Compound & Functional & Remark & Log10 of the reaction probability per collision (100 °C, singlet path, high-pressure limit) & Log10 of the reaction probability per collision (200 °C, singlet path, high-pressure limit) & Log10 of the reaction probability per collision (300 °C, singlet path, high-pressure limit) & Log10 of the reaction probability per collision (400 °C, singlet path, high-pressure limit) \\
\hline
gas-phase oxidative addition Ir(EtCp) + CH3OH → IrH(CH3O)(EtCp) & transition-state theory with Eckart tunneling on ωB97M-V//ωB97X-D3(BJ) & this method missed its lab check on rates; needs a change of spin, so may be far slower; overstated, as the saddle lies below the reactants; may be far slower at low pressure; strong spin-orbit coupling is left out & 0.0 & -0.2 & -0.8 & -1.6 \\